Calculated properties

hexagonal Ba3CaRu2O9 (P6_3/mmc) by DFT (r2SCAN) → ΔHf -2.38 eV per atom
monoclinic AlSbSiO5 (C2/c) by HSE06+D3 → magnetic moment 0.00 μB/atom
monoclinic KSi2P3 (C2/c), temperature: 300 by Boltzmann equation in PET-MAD, on a structure that the potential relaxed and DFT didn't → mean lattice thermal conductivity κL at 300 K (BTE, machine learning potential) 2.98 W/m-K, lattice thermal conductivity (LTC) along the highest-LTC direction, MLFF-based BTE, 300 K 4.06 W/m-K, lowest directional lattice thermal conductivity at 300 K from the Boltzmann transport equation with a machine-learning interatomic potential 0.89 W/m-K, ratio of largest to smallest principal lattice thermal conductivity at 300 K from the phonon Boltzmann equation with a machine-learnt potential 4.55, orientation-averaged phonon thermal conductivity at 300 K excluding phonon-isotope scattering (BTE with MLIP force constants) 3.00 W/m-K, average phonon broadening relative to mode frequency at 300 K from the BTE with a machine-learning force field 1.27 %
LiCu2Bi8Sb (P-3m1) by r²SCAN+rVV10 → average volume per atom 29.0 Å³/atom
beta-BeO by DFT (r2SCAN) → lattice thermal conductivity along the most conductive direction at 300 K (BTE, r2SCAN) 296.65 W/m-K
rhombohedral MgSi2H2Br2 (R-3m) by r²SCAN+rVV10 → magnetic moment 0.00 μB/atom
tetragonal CaCdF4 (I4_1/amd) by hybrid DFT (HSE06) → computed minimum direct band gap 6.58 eV
monoclinic MoTeCl3O2F3 (Cm) by r²SCAN+rVV10 → ΔHf -1.77 eV per atom
hexagonal CaY2S3 (P6_3/mmc) by DFT (r2SCAN) → magnetic moment 0.00 μB/atom
monoclinic La3Mg2TaO9 (P2_1/c) by hybrid DFT (HSE06) → computed minimum direct band gap 5.34 eV
Lu3ZrHgTl3 (P4mm) by DFT (r2SCAN) → crystal density 12.33 g/cc, decomposition energy ΔEd (compound minus competing phases) 42 meV/atom, crystal binding energy relative to isolated atoms 3.46 eV per atom, DOS at EF 0.60 per eV per atom
triclinic Zn3(PO4)2 (P-1), bands: hse06, direction: fastest, kelvin: 600, field: 100, length: 50 by ensemble Monte Carlo (on r²SCAN's valleys corrected by HSE06) → average electron velocity over the first 50 nm at 100 kV/cm and 600 K 0.19 10⁷ cm/s, Monte Carlo electron mobility along the field at 600 K 20 cm² V⁻¹ s⁻¹
Sn2GeTe3 (Pnma) by perturbation theory (r²SCAN) → optical dielectric constant (AMSET input) 16.2
LuBO3 (P-62c) by PBE0 → computed bandgap energy 6.53 eV
hexagonal Tb3YN2 (P6_3/mmc) by DFT (r2SCAN) → ΔHf -1.26 eV per atom
hexagonal CaGa2N2 (P-6m2) by DFT (r2SCAN) → average volume per atom 13.2 Å³/atom
trigonal ScTiWC3 (P3m1) by DFT (r2SCAN) → average volume per atom 10.8 Å³/atom
cubic ScAgSn (F-43m), (100) slab by DFT (r2SCAN) → work function Φ 3.73 eV
trigonal Cs2PtC18H18Cl6 (P-3m1) by r²SCAN+rVV10 → ΔHf -0.40 eV per atom
hexagonal ZnWN2 (P6_3/mmc) by hybrid DFT (HSE06) → computed minimum direct band gap 2.39 eV
orthorhombic Cs4Cd2GeSiTe8 (Pca2_1) by r²SCAN+rVV10 → magnetic moment 0.00 μB/atom
triclinic Cs3Al3OSe4S (P-1) by DFT (r2SCAN) → magnetic moment 0.00 μB/atom
cubic SrGeO3 (Pm-3m), temperature: 300 by Boltzmann equation in PET-MAD, on a structure that the potential relaxed and DFT didn't → coherence fraction κC/κL at 300 K (MLIP, BTE) 4.83 %, relative contribution of four-phonon processes to the scattering of heat-carrying modes at 300 K, from the Boltzmann transport equation with a machine-learned potential 10.0 %, Λ at κ_cum/κL = 0.5 (MLP-based phonon BTE, 300 K) 13.5 nm, phonon thermal conductivity along a at 300 K from the BTE with MLIP force constants 11.30 W/m-K, lattice contribution to the thermal conductivity along b at 300 K (Boltzmann transport, ML interatomic potential) 11.30 W/m-K, lattice thermal conductivity κL in the c direction at 300 K from the phonon BTE with a machine learning interatomic potential 11.30 W/m-K
orthorhombic Ti2O3 (Pbcn) by the spin-polarised Bethe-Salpeter equation (on G0W0's levels from HSE06) → BSE energy of the first d-d exciton 0.33 eV